rev-vdW-DF2 predicts that chd* → cyclo[CH2CHCHCHCHCH]* + H* on the (111) facet of Ir precovered with 5.8 CO per square nanometre (1.03 nm² cell, chd: 1,3-cyclohexadiene) (remark: the layer rearranges into a higher form than its reference, and a lower one may exist) has a C-H bond length in the transition state (breaking bond) of 1.53 angstrom, a ν‡ (magnitude of the imaginary frequency, fixed slab) of 761 cm^-1, a net Bader charge of the adsorbate at the transition state of 0.00 e and a ZPVE correction to the forward barrier height of -0.11 eV.

rev-vdW-DF2 gives the reaction CH3CH2OH* → CH2CH2OH* + H* on Mo(110) precovered with 2.3 acac per nm² (1.75 nm² cell, acac: acetylacetonate) (remark: the layer has a lower arrangement that the search missed) a C-H bond length in the transition state (breaking bond) of 1.53 angstrom, a ν‡ (magnitude of the imaginary frequency, fixed slab) of 1048 cm^-1, a net Bader charge of the adsorbate at the transition state of -0.35 e and a ZPVE correction to the forward barrier height of -0.15 eV.

rev-vdW-DF2 predicts that the reaction (MeCp)* → cyclo[C(CH2)CHCHCHCH]* + H* on Si-terminated HfSi(210) (axes b < c < a) has a C-H bond length in the transition state (breaking bond) of 1.70 angstrom, a ν‡ (magnitude of the imaginary frequency, fixed slab) of 953 cm^-1, a net Bader charge of the adsorbate at the transition state of -1.04 e and a ZPVE correction to the forward barrier height of -0.17 eV.

rev-vdW-DF2 predicts that (CH3)2NNH2* dissociation into CH3N(CH2)NH2* + H* on the Ru(0001) surface at an acac coverage of 2.5 nm⁻² (1.59 nm² cell, acac: acetylacetonate) has a C-H bond length in the transition state (breaking bond) of 1.46 angstrom, a ν‡ (magnitude of the imaginary frequency, fixed slab) of 979 cm^-1, a net Bader charge of the adsorbate at the transition state of 0.09 e and a ZPVE correction to the forward barrier height of -0.15 eV.

rev-vdW-DF2 predicts that the reaction Mo(N(CH3)2)2* → Mo(CH3NCH2)(N(CH3)2)* + H* on Si-terminated Mo5Si3(110) has a C-H bond length in the transition state (breaking bond) of 1.59 angstrom, a ν‡ (magnitude of the imaginary frequency, fixed slab) of 812 cm^-1, a net Bader charge of the adsorbate at the transition state of -0.34 e and a ZPVE correction to the forward barrier height of -0.14 eV.

rev-vdW-DF2 gives the reaction Sc(acac)3* → Sc(CH3C(O)CHC(CH2)O)(acac)2* + H* on Al/Sc-terminated Al3Sc(111) precovered with 15.3 Al per nm² (2.03 nm² cell, acac: acetylacetonate) (remark: the surface itself rearranges; the layer rearranges into a higher form than its reference, and a lower one may exist) a C-H bond length in the transition state (breaking bond) of 1.52 angstrom, a ν‡ (magnitude of the imaginary frequency, fixed slab) of 1140 cm^-1 and a ZPVE correction to the forward barrier height of -0.20 eV.

rev-vdW-DF2 gives the reaction Co(acac)3* → Co(CH3C(O)CHC(CH2)O)(acac)2* + H* on Si-terminated CoSi2(111) precovered with 2.0 acac per nm² (1.49 nm² cell, acac: acetylacetonate) a C-H bond length in the transition state (breaking bond) of 1.57 angstrom, a ν‡ (magnitude of the imaginary frequency, fixed slab) of 1277 cm^-1, a net Bader charge of the adsorbate at the transition state of -0.47 e and a ZPVE correction to the forward barrier height of -0.18 eV.

rev-vdW-DF2 predicts that CH2CHCH* → CHCHCH* + H* on Rh(100) has a C-H bond length in the transition state (breaking bond) of 1.59 angstrom, a ν‡ (magnitude of the imaginary frequency, fixed slab) of 765 cm^-1, a net Bader charge of the adsorbate at the transition state of -0.32 e and a ZPVE correction to the forward barrier height of -0.11 eV.

rev-vdW-DF2 gives CH2CCH2* → CH2CCH* + H* on the Al-terminated NiAl(100) surface a C-H bond length in the transition state (breaking bond) of 1.67 angstrom, a ν‡ (magnitude of the imaginary frequency, fixed slab) of 926 cm^-1, a net Bader charge of the adsorbate at the transition state of -2.36 e and a ZPVE correction to the forward barrier height of -0.16 eV.

rev-vdW-DF2 gives the reaction CH2CHC* → CHCHC* + H* on Al/Cu-terminated θ-CuAl2(101) (remark: the surface itself rearranges) a C-H bond length in the transition state (breaking bond) of 1.55 angstrom, a ν‡ (magnitude of the imaginary frequency, fixed slab) of 1179 cm^-1, a net Bader charge of the adsorbate at the transition state of -2.61 e and a ZPVE correction to the forward barrier height of -0.19 eV.

rev-vdW-DF2 predicts that cyclopentadiene dehydrogenation (CpH* → (Cp)* + H*) on Al-terminated Ni2Al3(10-11) has a C-H bond length in the transition state (breaking bond) of 1.67 angstrom, a ν‡ (magnitude of the imaginary frequency, fixed slab) of 675 cm^-1, a net Bader charge of the adsorbate at the transition state of -1.48 e and a ZPVE correction to the forward barrier height of -0.16 eV.

rev-vdW-DF2 gives the reaction Ti(C6H6)2* → Ti(cyclo[CCHCHCHCHCH])(C6H6)* + H* on Si-terminated C54-TiSi2(111) precovered with 3.9 N(CH3)2 per nm² (1.82 nm² cell) (remark: the surface itself rearranges; the layer rearranges into a higher form than its reference, and a lower one may exist; the search may have missed a lower arrangement of the layer) a C-H bond length in the transition state (breaking bond) of 1.48 angstrom, a ν‡ (magnitude of the imaginary frequency, fixed slab) of 880 cm^-1, a net Bader charge of the adsorbate at the transition state of -0.55 e and a ZPVE correction to the forward barrier height of -0.11 eV.